Calculated properties

| Compound | Symmetry | System | experimental value | Functional | Remark | Result |
|---|---|---|---|---|---|---|
| Cu2InSbO6 | R3 | - | - | PBEsol+DMFT | - | calculated Eg 2.52 eV |
| tetragonal BaCdTiSe4 | P4/nbm | - | - | r²SCAN | - | directionally averaged hole effective mass (harmonic mean) 0.755 m0 |
| orthorhombic BaSrMgAs2 | Cmc21 | - | - | GGA-PBEsol | doubtful | static εr 16.9 |
| tetragonal ordered Rh2NiAl0.5In2.5 | I4/mmm | - | - | MACE-MPA-0 (machine-learned potential) | - | Hill shear modulus 45.49 GPa; aggregate Young's modulus Y (VRH) 123.1 GPa; elastic stiffness coefficient c11 218.5 GPa; elastic stiffness coefficient c12 76.39 GPa; elastic stiffness coefficient c13 125.7 GPa; elastic stiffness coefficient c33 161.1 GPa |
| SrSnO3 | C2/m | - | SrSnO3 (Pnma): static permittivity = 12 (ceramic) | GGA-PBEsol | - | static εr 12.7 |
| InGaAl3As5 | Imm2 | - | - | r²SCAN+rVV10 | - | cell volume per atom 23.7 Å³/atom |
| rhombohedral ordered Ga0.5Al0.5BN2 | R3m | - | - | MACE-MPA-0 (machine-learned potential) | - | bulk modulus K 253 GPa |
| orthorhombic Zr2VB4 | Immm | +2.4% (001) biaxial strain | - | PET-OMAD-S (machine-learned potential) | - | ΔE vs. the undeformed cell 15.42 meV per atom; average in-plane stress (tensile positive) 9.445 GPa |
| trigonal PtSi4C4Sn | P3m1 | - | - | MS2 | - | density of electronic states g(E) within roughly 0.2 eV on either side of the Fermi level 0.154 states/eV per atom |
| orthorhombic Cs2Ag2TiS4 | C222 | - | - | r²SCAN | - | a-axis lattice constant 6.078 Å; b-axis lattice constant 13.88 Å; c 6.045 Å; ρ 4.283 g/cm³; average nearest-neighbor distance 2.631 Å; average distance from Ag to its 4 nearest neighbors 2.562 Å |
| tetragonal Hf4PtZn | P4/mmm | - | - | PET-MAD-S 1.6 (machine-learned potential) | - | elastic stiffness coefficient c44 79.35 GPa; Poisson's ratio (Voigt–Reuss–Hill average) 0.332; polycrystalline longitudinal elastic wave velocity vl 3.601 km/s; transverse elastic wave velocity in the polycrystal 1.806 km/s; elastic-constant Debye temperature TD 224.5 K |
| tetragonal ordered Cs0.5Rb0.5HI2 | I422 | - | - | LDA | - | electron effective mass m* 0.74 m0 |
| Rb2NaTcO4 | I-4 | - | - | GGA-PBEsol | doubtful | directionally averaged hole effective mass (harmonic mean) 8.211 m0 |
| NaCaClBr2 | Cmcm | - | - | GGA-PBEsol | - | enthalpy of formation -2.05 eV atom⁻¹ |
| trigonal Mn5HgS2Te4 | P3m1 | - | - | PBEsol+SOC | not the ground state | magnetization M 2.07 μ_B/atom |
| rhombohedral BeZn3STe3 | R3m | - | - | GGA-PBEsol | - | calculated Eg 1.23 eV |
| hexagonal WSi2 | - | +1% strain applied along the [1-100] axis | - | r²SCAN+rVV10+SOC | - | ΔE vs. the undeformed cell 1.667 meV per atom; uniaxial stress (tension positive) 3.969 GPa |
| Sr3CaZn2 | P4/mmm | - | - | GGA-PBEsol | - | ρ0λ within the basal plane 21.00 10⁻¹⁶ Ω m²; c-axis resistivity scaling figure of merit (ρ0λ) 38.26 10⁻¹⁶ Ω m²; Poisson's ratio (Voigt–Reuss–Hill average) 0.210; polycrystalline longitudinal elastic wave velocity vl 3.461 km/s; transverse elastic wave velocity in the polycrystal 2.095 km/s; elastic-constant Debye temperature TD 213.4 K |
| hexagonal Hf2OS | P63/mmc | at the lattice parameters of Hf2CS | - | HISS | - | calculated Eg 0.00 eV |
| trigonal TaSnSSe3 | P3m1 | - | - | r²SCAN+D3(BJ) | - | density of electronic states g(E) within roughly 0.2 eV on either side of the Fermi level 0.363 states/eV per atom |
| tetragonal PtPd5As | P4/mmm | - | - | r²SCAN | - | a-axis lattice constant 3.954 Å; c 7.004 Å; ρ 12.16 g/cm³; average nearest-neighbor distance 2.567 Å |
| tetragonal CuSc4AlTe8 | P-42m | at the lattice parameters of CuIn4AlTe8 | - | r²SCAN | - | lowest Γ-point phonon frequency excluding acoustic modes (imaginary reported as negative) 16.30 cm-1 |
| orthorhombic Ge2N2O | Cmc21 | +2% strain applied along the [010] axis | - | r²SCAN | without LO-TO splitting | highest phonon wavenumber at q = 0 (without LO–TO splitting) 913 cm-1 |
| hexagonal TaIrCo | P63/mmc | - | - | r²SCAN | - | elastic stiffness coefficient c33 560.5 GPa; elastic stiffness coefficient c44 112.2 GPa; Poisson's ratio (Voigt–Reuss–Hill average) 0.302; polycrystalline longitudinal elastic wave velocity vl 5.275 km/s; transverse elastic wave velocity in the polycrystal 2.810 km/s; elastic-constant Debye temperature TD 389.8 K |
| trigonal GaBP2 | P3m1 | +1% strain applied along the [1-100] axis | - | r²SCAN | - | ΔE vs. the undeformed cell 0.955 meV per atom; uniaxial stress (tension positive) 2.041 GPa |
| orthorhombic TiGaSi | Cmcm | +1.6% strain applied along the [010] axis | - | GGA-PBEsol | - | density of electronic states g(E) within roughly 0.2 eV on either side of the Fermi level 0.521 states/eV per atom; ΔE vs. the undeformed cell 1.933 meV per atom; uniaxial stress (tension positive) 2.539 GPa |
| trigonal ordered Hf0.5Zr0.5S2 | P-3m1 | (2+2) SL | - | PET-OMat-S+D3(BJ) (machine-learned potential) | - | cell volume per atom 21.7 Å³/atom |
| monoclinic BaPbHf2O6 | Cm | - | - | HSE06 | - | Γ-point frequency of the computational cell's topmost phonon branch 638.6 cm-1 |
| Ti2S4Br3Cl | P1 | - | - | SevenNet-0+D3(BJ) (machine-learned potential) | - | enthalpy of formation -1.22 eV atom⁻¹ |
| tetragonal Mg2AgAu4 | I4/mmm | - | - | HSEsol | - | calculated Eg 0.00 eV |
| hexagonal Ti3GaC2 | P63/mmc | - | - | WC | - | density of electronic states g(E) within roughly 0.4 eV on either side of the Fermi level 0.299 states/eV per atom |
| tetragonal ZrAg5Sb | P4/mmm | - | - | GGA-PBEsol | - | cell volume per atom 19.9 Å³/atom |